First-principles data

* molybdenum in Im-3m, #229, boron interstitial at a coherent twin boundary (CTB) lying on (112): PBEsol on r2SCAN geometries (remark: not checked against measurements; may not be converged with the cell's size) ΔE_seg, most favourable site in the fault, negative values favouring segregation -1.300 eV
* As in place of one N atom in the top plane of the TiN(100) surface, As moves off-site on relaxation: r2SCAN+rVV10 on rescaled rev-vdW-DF2 geometries (remark: the same calculation in rev-vdW-DF2 missed its lab check on pure metals; reference state: run without spin, though it may be magnetic) segregation energy relative to the equivalent site 4.3 Å below the surface (negative if this site is favored) -5.59 eV
* gallium nitride in P63mc, #186, Mn solute atom at an Ga lattice site near the I1 SF on (0001), q = -1: r²SCAN (remark: not checked against measurements) dopant segregation energy at the site closest to the fault plane, taken from the side of the polar fault with the lower dopant energy, negative values meaning segregation is favored 0.058 eV, minimum segregation energy over sites near the planar fault, for the side of the polar fault on which the defect has the lower energy, negative if bound to the fault -0.003 eV
* tungsten in Im-3m, #229, Ga replacing W at the peak of the γ-surface path for a 1/2[1-11] displacement on (110): RPBE on r2SCAN geometries (remark: not checked against measurements) ΔE_seg (site adjacent to the fault plane, nearest position, negative = segregation favored) -0.739 eV
* Si in Fd-3m, interstitial Pd at the extrinsic stacking fault on (111), charge 0: PBEsol on rescaled r2SCAN geometries (VASP) (remark: not checked against measurements) segregation energy E_seg for the most favourable site at or adjacent to the fault (negative for binding) 0.026 eV
* scandium trialuminide in Pm-3m, #221, Mg_Al at the (111) APB, rigid-body shift (1/2)[1-10]: PBEsol on rescaled r2SCAN geometries (VASP) (remark: not checked against measurements) ΔE_seg (site adjacent to the fault plane, nearest position, negative = segregation favored) 0.085 eV, segregation energy at the lowest-energy site near the fault (negative = bound) -0.256 eV
* Ti in P63/mmc, W on Ti's site at the I2 stacking fault on (0001): r²SCAN (remark: not checked against measurements) ΔE_seg (site adjacent to the fault plane, nearest position, negative = segregation favored) -0.318 eV
* aluminum phosphide in F-43m, #216, Mg_Al at the (111) intrinsic stacking fault, q = -1: r2SCAN (VASP) (remark: not checked against measurements; uncertain by about 0.005 eV from the potential step across the fault) dopant segregation energy at the site closest to the fault plane, taken from the side of the polar fault with the lower dopant energy, negative values meaning segregation is favored -0.015 eV, minimum segregation energy over sites near the planar fault, for the side of the polar fault on which the defect has the lower energy, negative if bound to the fault -0.019 eV
* cadmium telluride in F-43m, #216, substitutional Li solute on the Cd site at a coherent (111) twin boundary, rotation-type twin, total supercell charge -1: r²SCAN (remark: not checked against measurements) dopant segregation energy at the site closest to the fault plane, taken from the side of the polar fault with the lower dopant energy, negative values meaning segregation is favored 0.003 eV, minimum segregation energy over sites near the planar fault, for the side of the polar fault on which the defect has the lower energy, negative if bound to the fault 0.000 eV
* indium phosphide in F-43m, #216, Ga_In at the (111) intrinsic stacking fault, q = 0: HSE06 on r2SCAN geometries (VASP) (remark: not checked against measurements) ΔE_seg (site adjacent to the fault plane, nearest position, negative = segregation favored) 0.016 eV, segregation energy at the lowest-energy site near the fault (negative = bound) 0.000 eV
* C in place of one Si atom 0.4 Å below the Sc-terminated ScSi(010) surface, axes c < a < b: r2SCAN+rVV10 on rescaled rev-vdW-DF2 geometries (remark: the same calculation in rev-vdW-DF2 missed its lab check on pure metals; reference state: run without spin, though it may be magnetic) segregation energy relative to the equivalent site 5.4 Å below the surface (negative if this site is favored) 0.01 eV
* indium nitride in P63mc, #186, O solute atom at an N lattice site near the I1 SF on (0001), q = +1: r²SCAN (remark: not checked against measurements) dopant segregation energy at the site closest to the fault plane, taken from the side of the polar fault with the lower dopant energy, negative values meaning segregation is favored 0.086 eV, minimum segregation energy over sites near the planar fault, for the side of the polar fault on which the defect has the lower energy, negative if bound to the fault 0.000 eV
* gallium arsenide in F-43m, #216, Sb substituting for As at an extrinsic stacking fault (ESF) on (111), q = 0: HSE06 on r2SCAN geometries (VASP) (remark: not checked against measurements) ΔE_seg (site adjacent to the fault plane, nearest position, negative = segregation favored) -0.008 eV, segregation energy at the lowest-energy site near the fault (negative = bound) -0.015 eV
* niobium in Im-3m, #229, substitutional Sc solute on the Nb site at a coherent (112) twin boundary, after a lateral shift from the ideal structure: r²SCAN (remark: not checked against measurements; the reference site may not be converged) ΔE_seg (site adjacent to the fault plane, nearest position, negative = segregation favored) -0.153 eV
* silver in Fm-3m, #225, Hf replacing Ag at the peak of the γ-surface path for a 1/6[11-2] displacement on (111): r²SCAN (remark: not checked against measurements) ΔE_seg (site adjacent to the fault plane, nearest position, negative = segregation favored) 0.020 eV, segregation energy at the lowest-energy site near the fault (negative = bound) 0.002 eV, change in fault energy per 1% of sites, estimated for a dilute random solid solution 1.7 mJ/m²
* copper in Fm-3m, #225, La replacing Cu at the peak of the γ-surface path for a 1/2[1-10] displacement on (110): r²SCAN (remark: not checked against measurements; the reference site may not be converged) ΔE_seg (site adjacent to the fault plane, nearest position, negative = segregation favored) -0.970 eV
* silicon carbide in F-43m, #216, substitutional C solute on the Si site at a coherent (111) twin boundary, rotation-type twin, total supercell charge 0: r²SCAN (remark: not checked against measurements) ΔE_seg (site adjacent to the fault plane, nearest position, negative = segregation favored) 0.033 eV, segregation energy at the lowest-energy site near the fault (negative = bound) -0.019 eV, change in fault energy per 1% of sites, estimated for a dilute random solid solution -0.4 mJ/m²
* Au in Fm-3m, Si on Au's site at the intrinsic stacking fault on (111): r2SCAN (VASP) (remark: not checked against measurements; a lower structure may be missing) ΔE_seg (site adjacent to the fault plane, nearest position, negative = segregation favored) -0.048 eV
* Ir in Fm-3m, Rh on Ir's site at the intrinsic stacking fault on (111): RPBE on r2SCAN geometries (remark: not checked against measurements) ΔE_seg (site adjacent to the fault plane, nearest position, negative = segregation favored) -0.046 eV
* ruthenium aluminide in Pm-3m, #221, copper replacing ruthenium at the fault corresponding to the peak of the [001](110) GSFE curve: PBEsol on r2SCAN geometries (remark: not checked against measurements; the reference site may not be converged; the straight path's top, though a path that relaxes sideways is lower) ΔE_seg (site adjacent to the fault plane, nearest position, negative = segregation favored) 0.065 eV, segregation energy at the lowest-energy site near the fault (negative = bound) 0.016 eV
* tantalum in Im-3m, #229, substitutional Ca solute on the Ta site at a coherent (112) twin boundary, after a lateral shift from the ideal structure: PBEsol on r2SCAN geometries (remark: not checked against measurements; the reference site may not be converged) ΔE_seg (site adjacent to the fault plane, nearest position, negative = segregation favored) -0.244 eV
* nickel monoaluminide in Pm-3m, #221, Cr_Ni at the (110) APB, 1/2[1-11] shift, after a sideways translation away from the ideal geometry: PBEsol on r2SCAN geometries (remark: not checked against measurements; this method finds another magnetic state) ΔE_seg (site adjacent to the fault plane, nearest position, negative = segregation favored) -0.115 eV
* ruthenium in P63/mmc, #194, substitutional Sn solute on the Ru site at a coherent (10-11) twin boundary: RPBE on r2SCAN geometries (remark: not checked against measurements) E_seg at the tighter in-plane site of the fault, negative for binding -0.165 eV, segregation energy at the lowest-energy site near the fault (negative = bound) -0.187 eV
* rhodium in Fm-3m, #225, Cu replacing Rh at the peak of the γ-surface path for a 1/6[11-2] displacement on (111): RPBE on r2SCAN geometries (remark: not checked against measurements) ΔE_seg (site adjacent to the fault plane, nearest position, negative = segregation favored) -0.113 eV